{"compound": "AsP3Nb4O16", "space_group": "P1", "method": "DFT-PBE", "remark": "doubtful: it includes the strain energy of another functional's geometry", "AsNbO4–PNbO4 mixing energy (Pna21 endmembers as reference) [meV atom⁻¹]": -2.275}